Calculated properties

At the DFT-r2SCAN level, the (11-20) surface of ThCu2 (P6/mmm) (10.8 Å film) shows a mean density of states in a window of roughly ±0.2 eV centred on E$_F$ of 0.804 states/eV per atom.
According to DFT (LDA), the (0 0 1) face of B1 InN (4.7 Å slab) has a mean density of states in a window of roughly ±0.2 eV centred on E$_F$ of 0.154 states/eV per atom.
According to DFT-r2SCAN, the (0 1 0) face of Zr$_2$SiGe (Pmn2$_1$, orthorhombic) (7.0 Å slab) (remark: doubtful) has a mean density of states in a window of roughly ±0.2 eV centred on E$_F$ of 0.403 states/eV per atom.
At the DFT-r2SCAN level, the (11$\bar{2}$0) face of AgAl$_3$ (P$\bar{6}$m2, hexagonal) (10.1 Å slab) shows a mean density of states in a window of roughly ±0.2 eV centred on E$_F$ of 0.402 states/eV per atom.